First-principles data

At the GGA-PBE level, a sheet of Mo3Te2Se4 (remark: doubtful: the cell and its end members may not have kept one structure) shows a ΔE_mix vs. isostructural 2D MoTe2 and 2D MoSe2 of 6.882 meV/atom.
At the SevenNet-0 (machine-learned potential) level, a sheet of MoTeSe (remark: doubtful) shows a ΔE_mix vs. isostructural 2D MoTe2 and 2D MoSe2 of -20.56 meV/atom.